Fe5PtPdNi3 in Amm2, (010) surface, 5.4 Å film; BLYP; E_vac − E_F: 4.22 eV
La2SeF2Cl2 in #166, two-dimensional structure, 1L; rVV10; energy of cleavage: 0.27 J/m2
MoPt5 in #189; PET-OMat-S (machine-learned potential); C44: 42.59 GPa; Poisson's ratio (Hill): 0.387; polycrystalline longitudinal elastic wave velocity v_l: 4.188 km/s; transverse sound velocity v_t of the polycrystalline aggregate: 1.800 km/s; Debye temperature from elastic constants: 242.8 K
Cd3HgZn3S7 in #160, neutral vacancy on the cadmium sublattice (site 2 of 3), 42-site supercell, all Δμ = 0 relative to the elemental phases; LDA (remark: doubtful: it includes the strain energy of another functional's geometry); defect formation enthalpy ΔH_f: 3.79 eV
BaBi2F12 in P-1, Cl substituting for F (site 4 of 6), 1 in 24; LDA; energy of substitution: 1.69 eV
Cs2SnBr2Cl4 in I4/mmm, I substituting for Br, 1 in 8; r2SCAN; energy of substitution: 0.60 eV
Ni3Cd4 in #139; r2SCAN; atomic volume: 15.7 Å^3/atom
YScCS in #160; PBEsol; wavenumber of the lowest-lying optical phonon at the Brillouin zone centre (negative if imaginary): 171.2 cm^-1
YBiO3 in #161, bromine dopant on an oxygen site, 8.33% Br doping; PBE0 (remark: doubtful); total spin magnetic moment of the cell: 0.250 μ_B; largest single-site spin moment (m_max): 0.108 μ_B
SrRuIrGa2 (100) surface in #119, film thickness 12.7 Å; PBEsol; E_vac − E_F: 3.99 eV
TiPdZn2 in #216; LDA; electronic DOS in a window of about ±0.2 eV centered on the Fermi energy: 0.510 states/eV per atom; mean Fermi speed: 3.071 10⁵ m/s
ScAlCl6 in #146, neutral chlorine antisite on the aluminum site, periodic cell with 32 atoms; rev-vdW-DF2; total spin magnetic moment of the cell: 1.998 μ_B; largest single-site spin moment (m_max): 0.492 μ_B
Cd3S2Te in Imm2, (010) surface, 6.4 Å film; LDA; ionization potential: 5.33 eV
TaNbCo (110) surface in #69, film thickness 4.3 Å; SOGGA; E_vac − E_F: 4.10 eV
Mo4SSe2Te5 in Cm; r²SCAN+rVV10; cell length a: 28.24 Å; unit-cell parameter b: 3.433 Å; unit-cell parameter c: 5.941 Å
Sc3Sb2S (11-20) surface in #164, film thickness 7.8 Å; SCAN+rVV10 (remark: doubtful: it includes the strain energy of another functional's geometry); surface energy σ: 1.13 J/m2
ordered Mg0.125Cd0.75Zn0.125Se in #111, sulfur dopant on a selenium site (next to 3 Cd and 1 Mg), 1 of 16 replaced; MACE-MPA-0 (machine-learned potential); energy of substitution: -0.07 eV
Li4BaAs2 in #166; N12; computed max. energy gap near E_F: 0.431 eV; computed E_gap (HOMO-LUMO): 0.431 eV
CoPt5 in #189, aluminum dopant on a platinum site (next to 2 Co and 10 Pt), 1 of 30 replaced; PBEsol (remark: doubtful); total spin magnetic moment of the cell: 21.93 μ_B
Au4In2Sb in #166; r2SCAN (remark: doubtful: it relaxed to a cell whose proportions differ from the given one's by over 8%); wavenumber of the lowest-lying optical phonon at the Brillouin zone centre (negative if imaginary): 39.52 cm^-1
KAuCl2 in C2/m, (100) surface, 12.2 Å film; HSE06; computed minimum vertical band gap: 5.081 eV
Mg2Y6C in C2/m, (001) surface, 5.7 Å film; r2SCAN (remark: doubtful: it includes the strain energy of another functional's geometry); surface energy σ: 1.04 J/m2
Ir2Rh (0001) surface in #164, film thickness 19.8 Å; HSE06; electronic DOS in a window of about ±0.2 eV centered on the Fermi energy: 0.877 states/eV per atom
BaNbRhAs2 (100) surface in #119, film thickness 8.2 Å; HSE06; E_vac − E_F: 3.90 eV